compound; space group; theory; mean distance from Rb to its 17 nearest neighbours [Å]
RbK2B2Ta3O12; Amm2; DFT (PBEsol); 3.089